* reaction of adsorbed Ir(CH2CHCH2)3 with adsorbed O to give adsorbed Ir(CH2CHCH2)2 and adsorbed CH2CH(CH2)O on Ir(211) pre-covered with 7.7 O atoms per nm², periodic surface cell of 1.82 square nanometres: RPBE//rev-vdW-DF2 (remark: the barrier may be too low, as DFT didn't follow the whole path; DFT didn't follow the whole path) E_a relative to separately adsorbed reactants 4.31 eV
* reaction of adsorbed AlI2 with adsorbed CuI to form adsorbed AlI3 and an adsorbed copper atom on Al/Cu-terminated θ-CuAl2(101): RPBE//rev-vdW-DF2 (remark: a lower path, on which other bonds change too, may exist; only an estimate, as no saddle converged) E_a relative to separately adsorbed reactants 0.39 eV
* reaction MoCp(CO)2(NO)* + O* → Mo(cyclo[CCHCHCHCH])(CO)2(NO)* + OH* on Mo(110) precovered with 4.6 O per nm², periodic surface cell of 1.75 square nanometres: r2SCAN+rVV10//rev-vdW-DF2 (remark: the same calculation in rev-vdW-DF2 missed its lab check on clean surfaces' barriers; the barrier may be too high, as the path starts above the reactants' lowest state) E_a relative to separately adsorbed reactants 3.06 eV
* Al(N(CH3)2)2* + ZrCl4* → Al(N(CH3)2)2Cl* + ZrCl3* on Al-terminated D0_23 ZrAl3(110): rev-vdW-DF2 (remark: this method missed its lab check) E_a relative to separately adsorbed reactants 0.71 eV
* reaction Rh(EtCp)(CO)2* + H* → Rh(CO)2* + EtCpH* on Rh(111) precovered with 10.2 H per nm², 1.57 nm² cell, EtCpH: 1-ethylcyclopentadiene: RPBE//rev-vdW-DF2 (remark: the barrier may be too high, as the path starts above the reactants' lowest state) E_a relative to separately adsorbed reactants 2.23 eV
* MoF6_ads + H_ads → MoF5_ads + HF_ads on mixed Mo/Si-terminated tetragonal MoSi2(110): rev-vdW-DF2 (remark: this method missed its lab check; the saddle is only one stage's, and another may be higher; a lower path, on which other bonds change too, may exist; DFT didn't follow the whole path; the saddle is mainly another motion than the bond's breaking) E_a relative to separately adsorbed reactants 1.34 eV
* elementary step NH* + O* → OH* + N* on RuAl(110) with mixed Al/Ru termination: optB88-vdW//rev-vdW-DF2 (remark: the same calculation in rev-vdW-DF2 missed its lab check) E_a relative to separately adsorbed reactants 1.46 eV
* reaction Ru(CH2CHCH2)2(cod)* + O* → Ru(CH2CHCH2)(CH2CHCH)(cod)* + OH* on Ru(0001) precovered with 7.5 O per nm², 1.59 nm² cell, cod: 1,5-cyclooctadiene: r2SCAN+rVV10//rev-vdW-DF2 (remark: the same calculation in rev-vdW-DF2 missed its lab check on clean surfaces' barriers) E_a relative to separately adsorbed reactants 1.55 eV
* reaction HfCpCl3* + SiI3* → HfCpCl2* + SiClI3* on Si-terminated HfSi(210) (axes b < c < a): r2SCAN+rVV10//rev-vdW-DF2 (remark: the same calculation in rev-vdW-DF2 missed its lab check; an adsorbate has partly split; the barrier may be too low, as DFT didn't follow the whole path) E_a relative to separately adsorbed reactants 1.89 eV
* reaction of Al(CH3CH(CH2)CH3)2* with NiCl2* to form Al(CH3CH(CH2)CH3)2Cl* and NiCl* on Al-terminated Ni2Al3(10-11): rev-vdW-DF2 (remark: this method missed its lab check; a lower path, on which other bonds change too, may exist) E_a relative to separately adsorbed reactants 0.93 eV
* H transfer from adsorbed CH3CH2OH to adsorbed acac, giving Hacac* + CH3CH2O*, on Cu(111), Hacac: acetylacetone (enol), acac: acetylacetonate: r2SCAN+rVV10//rev-vdW-DF2 (remark: the same calculation in rev-vdW-DF2 missed its lab check; a lower minimum lies just before the saddle) E_a relative to separately adsorbed reactants 0.17 eV